Calculated properties

| compound | space group | system | theory | result |
|---|---|---|---|---|
| In4SnSe8 | R3m | P substituting for Se (next to 3 In), 1 in 16 | PBEsol | substitution energy 2.19 eV |
| TlKSe2 | I4/mcm | (100) facet, 12.0 Å thin film | HSE06 | electron affinity 3.96 eV |